Calculated properties

At the ωB97M-V with measured sublimation enthalpies level, the reaction MoI4(g) + SiH4(g) → Mo(s) + SiI4(g) + 2 H2(g) (remark: this method missed its lab check) shows a reaction enthalpy ΔH at T = 298 K of -2.85 eV. According to CCSD(T) with measured sublimation enthalpies, the reaction Pt(CH3)3Cp(g) + 2 H2(g) → Pt(s) + CpH(g) + 3 CH4(g) has a reaction enthalpy ΔH at T = 298 K of -3.32 eV. At the ωB97M(2) with measured sublimation enthalpies and rev-vdW-DF2's formation energy of the solid level, the reaction Co(iPr-amd)2(g) + Al(C2H5)3(g) → CoAl(s) + 2 CH3CN(g) + 8 C2H4(g) + 2 HCN(g) + 9/2 H2(g) (iPr-amd: N,N'-diisopropylacetamidinate) (remark: the same calculation in ωB97M-V missed its lab check) shows a reaction enthalpy ΔH at T = 298 K of 10.05 eV. According to ωB97M(2) with measured sublimation enthalpies, the reaction Ru(C2H5)Cp(CO)2(g) → Ru(s) + 3/2 C2H4(g) + 2 C2H2(g) + 2 CO(g) (remark: the same calculation in ωB97M-V missed its lab check) has a reaction enthalpy ΔH at T = 298 K of 6.06 eV. According to ωB97M-V with measured sublimation enthalpies, the reaction Rh(C2H4)2Cp(g) + 1/2 H2(g) → Rh(s) + CpH(g) + 2 C2H4(g) (remark: this method missed its lab check) has a reaction enthalpy ΔH at T = 298 K of -0.28 eV. At the CCSD(T) with measured sublimation enthalpies and rev-vdW-DF2's formation energy of the solid level, the reaction Ni(PF3)4(g) + 2 SiH2Cl2(g) → NiSi2(s) + 4 PF3(g) + 4 HCl(g) shows a reaction enthalpy ΔH at T = 298 K of 3.39 eV. At the CCSD(T) with measured sublimation enthalpies and rev-vdW-DF2's formation energy of the solid level, the reaction 5 Al(N(CH3)2)3(g) + Ti(N(CH3)2)2Cl2(g) → Al3Ti(s) + 2 AlCl(g) + 17 CH3NCH2(g) + 17/2 H2(g) shows a reaction enthalpy ΔH at T = 298 K of 25.36 eV. At the ωB97M(2) with measured sublimation enthalpies and rev-vdW-DF2's formation energy of the solid level, the reaction 21 AlH3(N(CH3)3)(g) + 2 RhF6(g) → Rh2Al9(s) + 12 AlF(g) + 21 N(CH3)3(g) + 63/2 H2(g) (remark: the same calculation in ωB97M-V missed its lab check) shows a reaction enthalpy ΔH at T = 298 K of -21.15 eV. According to ωB97M(2) with measured sublimation enthalpies and rev-vdW-DF2's formation energy of the solid, the reaction Ta(N(CH3)2)5(g) + 49/2 SiH2Cl2(g) → TaSi2(s) + 4 SiHCl3(g) + 37/2 SiCl2(g) + 10 H2(g) + 10 CH4(g) + 5 NH3(g) (remark: the same calculation in ωB97M-V missed its lab check) has a reaction enthalpy ΔH at T = 298 K of 18.34 eV. According to CCSD(T) with measured sublimation enthalpies and rev-vdW-DF2's formation energy of the solid, the reaction 2 Ni(dmap)2(g) + SiH3CH3(g) → Ni2Si(s) + 4 CH3N(CH3)CH2C(CH3)O(g) + 3 H2(g) + CH4(g) (dmap: 1-dimethylamino-2-propoxide) has a reaction enthalpy ΔH at T = 298 K of 0.81 eV. At the ωB97M(2) with measured sublimation enthalpies and rev-vdW-DF2's formation energy of the solid level, the reaction Mo(PF3)6(g) + 2/3 Si3H8(g) → MoSi2(s) + 6 PF3(g) + 8/3 H2(g) (remark: the same calculation in ωB97M-V missed its lab check) shows a reaction enthalpy ΔH at T = 298 K of 0.99 eV. At the ωB97M(2) with measured sublimation enthalpies and rev-vdW-DF2's formation energy of the solid level, the reaction Ru(acac)2(CO)2(g) + 3/2 [Al(N(CH3)2)3]2(g) → RuAl(s) + 2 Al(N(CH3)2)2(acac)(g) + 5 CH3NCH2(g) + 2 CO(g) + 5/2 H2(g) (acac: acetylacetonate) (remark: the same calculation in ωB97M-V missed its lab check) shows a reaction enthalpy ΔH at T = 298 K of 6.29 eV. According to ωB97M-V with measured sublimation enthalpies and rev-vdW-DF2's formation energy of the solid, the reaction W(C6H6)2(g) + 2/3 Si3H8(g) → WSi2(s) + 2 C6H6(g) + 8/3 H2(g) (remark: this method missed its lab check) has a reaction enthalpy ΔH at T = 298 K of -4.35 eV. At the ωB97M(2) with measured sublimation enthalpies and rev-vdW-DF2's formation energy of the solid level, the reaction Ni(tmeda)Cl2(g) + 4 SiH3Cl(g) → NiSi(s) + tmeda(g) + 3 SiCl2(g) + 6 H2(g) (tmeda: tetramethylethylenediamine) (remark: the same calculation in ωB97M-V missed its lab check) shows a reaction enthalpy ΔH at T = 298 K of 3.13 eV. According to ωB97M-V with measured sublimation enthalpies and rev-vdW-DF2's formation energy of the solid, the reaction Co(acac)3(g) + 1/2 H2(g) + 2 SiH4(g) → CoSi2(s) + 2 CH2CO(g) + 5 C2H4(g) + CO(g) + 3 H2O(g) (acac: acetylacetonate) (remark: this method missed its lab check) has a reaction enthalpy ΔH at T = 298 K of 3.10 eV. According to ωB97M-V with measured sublimation enthalpies and rev-vdW-DF2's formation energy of the solid, the reaction IrH(PF3)4(g) + 1/2 Si2H6(g) → IrSi(s) + 4 PF3(g) + 2 H2(g) (remark: this method missed its lab check) has a reaction enthalpy ΔH at T = 298 K of 0.80 eV. According to CCSD(T) with measured sublimation enthalpies and rev-vdW-DF2's formation energy of the solid, the reaction Ru(EtCp)2(g) + 1/3 Si3H8(g) → RuSi(s) + 2 cyclo[C(CHCH3)CHCHCHCH](g) + 7/3 H2(g) has a reaction enthalpy ΔH at T = 298 K of 1.21 eV. According to ωB97M(2) with measured sublimation enthalpies and rev-vdW-DF2's formation energy of the solid, the reaction Ti(N(CH3)2)2Cl2(g) + 2 SiCl4(g) + 4 H2(g) → TiSi2(s) + 2 CH3NCH2(g) + 10 HCl(g) (remark: the same calculation in ωB97M-V missed its lab check) has a reaction enthalpy ΔH at T = 298 K of 9.69 eV. At the ωB97M(2) with measured sublimation enthalpies and rev-vdW-DF2's formation energy of the solid level, the reaction Cu(dmap)2(g) + 4 AlH3(N(CH3)3)(g) → CuAl2(s) + 2 AlH2(dmap)(g) + 4 N(CH3)3(g) + 4 H2(g) (dmap: 1-dimethylamino-2-propoxide) (remark: the same calculation in ωB97M-V missed its lab check) shows a reaction enthalpy ΔH at T = 298 K of -3.02 eV. At the ωB97M(2) with measured sublimation enthalpies and rev-vdW-DF2's formation energy of the solid level, the reaction 3 MoH2Cp2(g) + SiH4(g) → Mo3Si(s) + 6 CpH(g) + 2 H2(g) (remark: the same calculation in ωB97M-V missed its lab check) shows a reaction enthalpy ΔH at T = 298 K of -0.60 eV. According to ωB97M(2) with measured sublimation enthalpies, the reaction Co(acac)2(g) + 11 H2(g) → Co(s) + 2 CH3CHCH2(g) + 4 CH4(g) + 4 H2O(g) (acac: acetylacetonate) (remark: the same calculation in ωB97M-V missed its lab check) has a reaction enthalpy ΔH at T = 298 K of -4.91 eV. According to ωB97M-V with measured sublimation enthalpies, the reaction AlH3(N(CH3)3)(g) + IrF6(g) → Ir(s) + AlF3(g) + N(CH3)3(g) + 3 HF(g) (remark: this method missed its lab check) has a reaction enthalpy ΔH at T = 298 K of -11.17 eV. At the ωB97M(2) with measured sublimation enthalpies and rev-vdW-DF2's formation energy of the solid level, the reaction 3 Ir(CH2CHCH2)3(g) + 5/2 Si2H6(g) → Ir3Si5(s) + 9 CH3CHCH2(g) + 3 H2(g) (remark: the same calculation in ωB97M-V missed its lab check) shows a reaction enthalpy ΔH at T = 298 K of -9.97 eV. At the CCSD(T) with measured sublimation enthalpies and rev-vdW-DF2's formation energy of the solid level, the reaction Ni(tmeda)Cl2(g) + 11/3 AlH3(N(CH3)3)(g) → NiAl3(s) + 2/3 AlCl3(g) + tmeda(g) + 11/3 N(CH3)3(g) + 11/2 H2(g) (tmeda: tetramethylethylenediamine) shows a reaction enthalpy ΔH at T = 298 K of -1.85 eV. At the ωB97M(2) with measured sublimation enthalpies and rev-vdW-DF2's formation energy of the solid level, the reaction Sc(Me-amd)3(g) + 3 Al(C2H5)3(g) → Al3Sc(s) + 3 CH3CHNCH3(g) + 9 C2H4(g) + 3 HCN(g) + 6 H2(g) (Me-amd: N,N'-dimethylacetamidinate) (remark: the same calculation in ωB97M-V missed its lab check) shows a reaction enthalpy ΔH at T = 298 K of 14.55 eV.